At the DFT (r2SCAN) level, diffusion of boron atoms through the body-centred cubic molybdenum lattice (remark: this method missed its lab check) shows an energy of the substitutional B above the most stable state of B there of 0.35 eV and an energy of the interstitial B above the most stable state of B there of 0.00 eV. According to DFT (r2SCAN), B diffusion in bulk fcc Rh (remark: this method missed its lab check) has an energy of the substitutional B above the most stable state of B there of 1.23 eV and an energy of the interstitial B above the most stable state of B there of 0.00 eV.